DFT results

The neutral oxygen interstitial (O_i) in Zr3ZnIn2 (P4/mmm, No. 123) (relative to the pure elements, supercell of 24 atoms) was studied in optPBE-vdW (remark: doubtful: it includes the strain energy of another functional's geometry), where its ΔE_f equals -3.57 eV.
Within optB88-vdW, a neutral vacant zinc site (VZn) (site 1 of 5) in CdZn5S5Se (Cm, No. 8) (relative to the pure elements, supercell of 36 atoms) (remark: doubtful: it includes the strain energy of another functional's geometry) is found to have a ΔE_f of 3.49 eV.
The neutral oxygen interstitial (O_i) in La3Zn8In3 (C2/m, No. 12) (relative to the pure elements, supercell of 28 atoms) was studied in MACE-MPA-0 (machine-learned potential) (remark: doubtful), where its ΔE_f equals -3.36 eV.
Within BEEF-vdW, a neutral Ca vacancy in CaZn4Ge3 (P4/mmm) (32-atom cell, from the pure elements) (remark: doubtful: it includes the strain energy of another functional's geometry) is found to have a ΔE_f of 1.71 eV.
Within DFT-r2SCAN, neutral antisite iron on the nickel sublattice (FeNi) in MoFeRhNi (I-4m2, No. 119) (relative to the pure elements, supercell of 36 atoms) (remark: doubtful) is found to have a ΔE_f of 0.54 eV.
Within DFT-PBEsol, a neutral tin interstitial (Sn_i) in SnSi13 (Imm2, No. 44) (supercell size: 28 atoms, chemical potential limit: Si-rich) is found to have a ΔE_f of 2.40 eV.
Neutral antisite rhodium on the indium sublattice (RhIn) in IrRhIn2 (P4/mmm, No. 123) (relative to the pure elements, supercell of 32 atoms) was studied in r2SCAN+SOC (remark: doubtful: it includes the strain energy of another functional's geometry), where its ΔE_f equals 1.36 eV.
A neutral vacant indium site (VIn) in AgZn4In (F-43m, No. 216) (relative to the pure elements, supercell of 24 atoms) was studied in DFT-HSE06 (remark: doubtful: it includes the strain energy of another functional's geometry), where its ΔE_f equals -0.10 eV.
Within AM05, neutral antisite tin on the magnesium sublattice (SnMg) (site 1 of 2) in Mg2SnZnO4 (Pm, No. 6) (relative to the pure elements, supercell of 32 atoms) (remark: doubtful: it includes the strain energy of another functional's geometry) is found to have a ΔE_f of 3.53 eV.
A neutral Y vacancy in YPd7 (Fm-3m) (32-atom cell, Pd-rich) was studied in r2SCAN+SOC (remark: doubtful: it includes the strain energy of another functional's geometry), where its ΔE_f equals 0.87 eV.
Within PET-OMat-S (machine-learned potential), a neutral vacant calcium site (VCa) in Ca2RhIn3 (P63/mmc, No. 194) (relative to the pure elements, supercell of 36 atoms) is found to have a ΔE_f of 1.84 eV.
A neutral vacant barium site (VBa) (site 1 of 2) in Ba3Ti2PbO9 (Amm2, No. 38) (relative to the pure elements, supercell of 30 atoms) was studied in DFT-r2SCAN (remark: doubtful), where its ΔE_f equals 9.72 eV.
A neutral S vacancy (6-fold site) in Cs2BaSn2S4 (C2/m) (27-atom cell, from the pure elements) was studied in rev-vdW-DF2 (remark: doubtful: it includes the strain energy of another functional's geometry), where its ΔE_f equals 2.50 eV.
A neutral Ni-on-Al antisite (9-fold site) in La3NiAl5 (P31m) (27-atom cell, from the pure elements) was studied in DFT-PBEsol, where its ΔE_f equals -0.13 eV.
A neutral O vacancy in BaSrMgTaO6 (F-43m) (40-atom cell, from the pure elements) was studied in DFT-PBEsol, where its ΔE_f equals -0.08 eV.
Within r2SCAN+SOC, a neutral C interstitial in RuPt4Pd3 (I4/mmm) (32-atom cell, from the pure elements) (remark: doubtful: it includes the strain energy of another functional's geometry) is found to have a ΔE_f of 1.16 eV.
A neutral vacant aluminum site (VAl) in Ga2AlBAs4 (R3m, No. 160) (relative to the pure elements, supercell of 72 atoms) was studied in SevenNet-0 (machine-learned potential), where its ΔE_f equals 1.61 eV.
A neutral vacant lanthanum site (VLa) (site 2 of 2) in LaZnAl (Imm2, No. 44) (relative to the pure elements, supercell of 24 atoms) was studied in rMS-RPBEl (remark: doubtful: it includes the strain energy of another functional's geometry), where its ΔE_f equals 2.96 eV.
Neutral antisite scandium on the gallium sublattice (ScGa) in Y2ScGaN4 (C2/m, No. 12) (relative to the pure elements, supercell of 32 atoms) was studied in r2SCAN+SOC, where its ΔE_f equals -4.32 eV.
Within PET-OMat-S (machine-learned potential), neutral antisite gold on the palladium sublattice (AuPd) in SrPd3Au2 (P6/mmm, No. 191) (relative to the pure elements, supercell of 36 atoms) is found to have a ΔE_f of -0.27 eV.
Within OFR2, a neutral vacant oxygen site (Va_O) (next to 2 Ti and 1 W) in W2TiVO8 (P2/m, No. 10) (relative to the pure elements, supercell of 24 atoms) (remark: not the ground state; doubtful: it includes the strain energy of another functional's geometry) is found to have a ΔE_f of 6.23 eV.
Within OFR2, a neutral vacant aluminum site (VAl) (site 1 of 2) in GaAl4Se7 (Pmn21, No. 31) (relative to the pure elements, supercell of 24 atoms) (remark: doubtful: it includes the strain energy of another functional's geometry) is found to have a ΔE_f of 3.00 eV.
A neutral vacant manganese site (VMn) in a sheet of MnSnS4 (relative to the pure elements, supercell of 36 atoms) was studied in DFT (LDA), where its ΔE_f equals 5.38 eV.
Within N12, a neutral zinc interstitial (Zn_i) in Cd3Zn5S4Se4 (P3m1, No. 156) (relative to the pure elements, supercell of 48 atoms) (remark: doubtful: it includes the strain energy of another functional's geometry) is found to have a ΔE_f of 1.86 eV.